{"formula": "hexagonal Nb12CrGa5C6", "sg": "P-62m, #189", "xc": "r²SCAN", "mass density [g/cm³]": 7.56, "ΔE vs. competing phases [meV atom⁻¹]": 50, "energy of cohesion [eV per atom]": 6.39, "DOS at the Fermi level [per eV per atom]": 0.40}
{"formula": "tetragonal CrTi2Te2", "sg": "I4/mmm, #139", "xc": "r²SCAN", "mass density [g/cm³]": 5.97, "ΔE vs. competing phases [meV atom⁻¹]": 236, "energy of cohesion [eV per atom]": 3.90, "DOS at the Fermi level [per eV per atom]": 0.64}
{"formula": "LuFeSi", "sg": "Pnma", "xc": "r²SCAN", "enthalpy of formation [eV per atom]": -0.55}
{"formula": "CsLiCl2", "sg": "P3121", "xc": "PBE0", "net magnetic moment μ [μB/atom]": 0.00}
{"formula": "cubic V2Mn6Ru16CuAl6Si", "sg": "Fm-3m, #225", "xc": "r²SCAN", "theoretical band gap E_g [eV]": 0.00}
{"formula": "monoclinic NiHfSe4", "sg": "P2/m, #10", "xc": "r2SCAN+rVV10", "enthalpy of formation [eV per atom]": -0.87}
{"formula": "Nd2Tb4O9", "sg": "C2/m", "xc": "r²SCAN", "mean atomic volume [Å^3/atom]": 14.6}
{"formula": "orthorhombic LaYNiS5", "sg": "Pmc2_1, #26", "xc": "r2SCAN+rVV10", "enthalpy of formation [eV per atom]": -1.62}